Calculated properties

We ran GGA-PBE on cubic magnesium chromium oxide MgCr4O8 [F-43m, cubic] (under biaxial strain of +1% in the (001) plane) and found that its mass density is 4.091 g/cm^3, its ⟨dNN⟩ is 1.950 Å, its d_min(O–first shell) is 1.926 Å, its distance from O to its farthest first-shell neighbor is 2.014 Å and its ε⊥ (normal to the (001) plane) is -1.079 %.

Experimentally, GaInO3 (C2/m) has a band gap of 3.3 eV (β-Ga2O3 type, approximate). We ran r²SCAN on beta-GaInO3 and found that its calculated minimum direct energy gap is 2.408 eV.

We ran GFN1-xTB (tight binding) on a nanosheet of C (in-plane strain: +2.4%, biaxial) and found that its frequency of the lowest Γ-point optical mode (negative values denote imaginary frequencies) is 789.3 cm^-1.

We ran r²SCAN on W2NbCN2 [Cm] (Cm order with 44% unlike pairs) and found that its mass density is 12.36 g/cm^3, its ⟨dNN⟩ is 2.046 Å, its cell parameter a is 10.36 Å, its unit-cell parameter b is 5.747 Å, its length of lattice vector c is 5.232 Å and its angle between the a and c axes of the conventional cell is 120.2 deg.